formula, space group, system, method, ΔEf [eV]
MnTe₂S₆, "C2/m, #12", "neutral manganese antisite on the tellurium site (Mn_Te), relative to the pure elements, supercell of 27 atoms", r2SCAN+rVV10, -2.21
TaFe₄In, "F-43m, #216", "neutral nitrogen interstitial defect (Nᵢ), relative to the pure elements, supercell of 24 atoms", PBEsol, 0.40